First-principles data

rev-vdW-DF2 gives Sn4TeS7 [R3m] a density of states within about 0.4 eV of the Fermi level of 0.356 states/eV per atom.

DFT-LDA gives TiReS4 [P-3m1] a density of states within about 0.4 eV of the Fermi level of 0.633 states/eV per atom and a largest spin moment on one atom of 0.000 μB.

revTPSS predicts that Co5Ni2Si2Ge2 [P3m1, trigonal] has a density of states within about 0.4 eV of the Fermi level of 0.806 states/eV per atom, a spin polarisation near the Fermi level of -22.90 % and a largest spin moment on one atom of 1.165 μB.

SOGGA11 predicts that MnPt7 [I4/mmm, tetragonal] (uniaxial strain ∥ [001]: +0.75%) has a density of states within about 0.4 eV of the Fermi level of 1.121 states/eV per atom and a largest spin moment on one atom of 3.839 μB.

DFT (PBEsol) predicts that FeCo4Ni8 [C2/m, monoclinic] (at 4 gigapascals) has a density of states within about 0.4 eV of the Fermi level of 1.126 states/eV per atom, a spin polarisation near the Fermi level of -60.68 % and a largest spin moment on one atom of 2.615 μB.

r2SCAN meta-GGA predicts that Ir12Co2Ni [I4/m, tetragonal] (biaxial ε∥ = +0.8%, (001) plane) has a density of states within about 0.4 eV of the Fermi level of 0.951 states/eV per atom, a spin polarisation near the Fermi level of -10.08 % and a largest spin moment on one atom of 2.000 μB.

MS2 gives In4Sn4Bi3Sb [P-43m] (remark: doubtful) a density of states within about 0.4 eV of the Fermi level of 0.329 states/eV per atom.

optPBE-vdW gives Ta6VFe [Cmmm, orthorhombic] a density of states within about 0.4 eV of the Fermi level of 1.024 states/eV per atom, a spin polarisation near the Fermi level of 0.75 % and a largest spin moment on one atom of 0.342 μB.

HSE06+D3(BJ) gives C4MnNTe5 [C2/c, monoclinic] a density of states within about 0.4 eV of the Fermi level of 0.251 states/eV per atom and a spin polarisation near the Fermi level of -22.45 %.

DFT (PBEsol) predicts that In3Ga3N3PAs2 [P1, triclinic] (at 4.5 gigapascals) has a density of states within about 0.4 eV of the Fermi level of 0.185 states/eV per atom.

DFT-LDA predicts that Nb10Mo [C2/m] has a density of states within about 0.4 eV of the Fermi level of 1.301 states/eV per atom.

r2SCAN meta-GGA gives Y5ScZn6 [Immm, orthorhombic] a density of states within about 0.4 eV of the Fermi level of 0.772 states/eV per atom.